Calculated properties

a-InGaZnO4 model prepared by cooling at 270 K/ps, O atom (bonded to 2 Ga and 2 Zn at 1.84 to 2.04 Å), non-defective cell, melt-quench realization 6 / LAK on r²SCAN geometries (remark: such values missed their lab check; a learned potential made the glass) / ¹⁷O QCC (C_Q) -3.06 MHz